DFT results

When GeSn2S3Se3 in R3, rhombohedral is calculated with rev-vdW-DF2, the volume is 23.5 Å3/atom. We ran GW (G0W0 from PBEsol) on LaF3 (lanthanum trifluoride) in P63/mmc, hexagonal (-1% axial strain in the [0001] direction) and found that its optical absorption threshold at 10 per micron is 11.15 eV, its reflectivity at 589 nm is 5.106 %, its n(589 nm) is 1.584, its optical extinction coefficient at a wavelength of 589 nm is 0.000, its n(193 nm) is 1.659 and its optical extinction coefficient at a wavelength of 193 nm is 0.000. As measured, unstrained LaF3 (P-3c1) has a refractive index of 1.6 (approximate).